Calculated properties

Calculations on La4Ir2Rh (C2/m) with r2SCAN meta-GGA yield a heat of formation of -0.75 eV/atom.